Computed values

DFT-PBEsol predicts that a free-standing 2D crystal of YVS6 (in-plane εxx = εyy = +4.8%) has an average nearest-neighbor distance of 2.284 Å, a vertical height h between the lowest and highest atoms of 5.965 Å, a distance from vanadium to the closest atom in its first coordination shell of 2.414 Å and a maximum distance from V to its first-shell neighbors of 2.717 Å.
DFT-r2SCAN gives orthorhombic ZnSnN2 (Pna21, No. 33) a calculated band gap of 0.54 eV.